Computed values

Crystal & Symmetry & System & Method & Remark & Result \\
\hline
Cu2MgSiTe4 & I-42m & (102) surface & DFT-PBEsol & - & surface energy σ 0.4 J/m^2 \\
Hf$_3$O$_{12}$Sc$_4$ & P$\bar{1}$, triclinic & start: r²SCAN & GW (G0W0 from r²SCAN) & - & calculated bandgap 6.7 eV \\
Ga$_2$GeNi$_2$ & P$\bar{3}$m1, trigonal & compare: mixture & BEEF-vdW & - & formation energy calculated with the BEEF-vdW functional -0.269 eV per atom; Bayesian error estimate for the energy of formation (BEEF-vdW) 0.103 eV per atom; spread of ΔE = E − E(competing-phase mixture) 20 meV/atom; ensemble probability of stability against decomposition into its competing phases 1 % \\
BiGa8Ge3Br32 & C2/m & - & rev-vdW-DF2 & the magnetic order is undecided & magnetization M 0.0 μB per atom \\
CaCo$_2$Si$_2$ & I4/mmm, tetragonal & (001)-oriented surface, nonmagnetic calculation & r²SCAN+rVV10 & - & surface energy σ 1.6 J/m^2 \\
Cd5TeSe4 & I-4 & - & DD-r²SCANH with spin-orbit coupling & - & difference between the lowest direct and fundamental band gaps (E$_{dir}$ − E$_g$) in DD-r2SCANH 0.00 eV \\
N$_{32}$TcZr$_{31}$ & Pm$\bar{3}$m, cubic & - & DFT-PBEsol & - & formation energy from the elements -1.9 eV per atom \\
scheelite GeHfO$_4$ & - & - & DFT (r2SCAN) & - & Wulff shape elongation 1; equilibrium crystal shape (ECS) flatness 1.27; dominant facet family's share of the equilibrium crystal shape (ECS) area 28 %; weighted surface energy of the Wulff shape 1.516 J/m^2; formation energy ΔE$_f$ for a 5 nm crystallite -2.712 eV per atom; degree of sphericity of the equilibrium crystal habit 0.94 \\